Simulation summary

Compound, Space group, Functional, Result
cubic intermetallic V6PtGa, Pm-3, DFT (r2SCAN), average Bader volume of V 11.6 Å³; average Bader volume of Pt 22.4 Å³; average Bader volume of Ga 17.4 Å³
monoclinic SrCoP2O7, P2_1/c, r²SCAN+U, average Bader volume of Sr 16.7 Å³; average Bader volume of Co 10.5 Å³; average Bader volume of P 2.8 Å³; average Bader volume of O 15.2 Å³
CsLi3I4, Pm, r²SCAN+rVV10, average Bader volume of Cs 40.7 Å³; average Bader volume of Li 4.1 Å³; average Bader volume of I 58.3 Å³
hexagonal intermetallic TiNb2Zn6, P6/mmm, DFT (r2SCAN), average Bader volume of Ti 12.0 Å³; average Bader volume of Nb 15.9 Å³; average Bader volume of Zn 15.4 Å³
hexagonal calcium tantalum boride (CaTaB4), P6/mmm, DFT (r2SCAN), average Bader volume of Ca 11.9 Å³; average Bader volume of Ta 11.4 Å³; average Bader volume of B 9.7 Å³
triclinic C3H19NNa2O12P2, P-1, r²SCAN+rVV10, average Bader volume of Na 8.4 Å³; average Bader volume of C 8.0 Å³; average Bader volume of P 3.5 Å³; average Bader volume of O 17.2 Å³; average Bader volume of N 12.8 Å³; average Bader volume of H 2.7 Å³
monoclinic calcium rhodium oxide (CaRh3O6), P2_1/m, DFT (r2SCAN), average Bader volume of Ca 10.9 Å³; average Bader volume of Rh 11.7 Å³; average Bader volume of O 10.8 Å³
triclinic copper manganese oxide (Cu3Mn2O8), P-1, r²SCAN+U, average Bader volume of Cu 10.3 Å³; average Bader volume of Mn 7.4 Å³; average Bader volume of O 13.1 Å³
monoclinic cesium promethium tin sulfide (CsPmSnS3), P2_1/m, r²SCAN+rVV10, average Bader volume of Cs 38.4 Å³; average Bader volume of Pm 18.5 Å³; average Bader volume of Sn 24.3 Å³; average Bader volume of S 35.0 Å³
hexagonal strontium palladium arsenide (SrPdAs), P6_3/mmc, DFT (r2SCAN), average Bader volume of Sr 19.1 Å³; average Bader volume of Pd 24.6 Å³; average Bader volume of As 27.5 Å³
monoclinic intermetallic La3RhIr, C2/m, DFT (r2SCAN), average Bader volume of La 27.8 Å³; average Bader volume of Rh 32.4 Å³; average Bader volume of Ir 34.1 Å³
K3Sr2PaTe6, C2/m, r²SCAN+rVV10, average Bader volume of K 22.8 Å³; average Bader volume of Sr 20.6 Å³; average Bader volume of Pa 22.4 Å³; average Bader volume of Te 53.7 Å³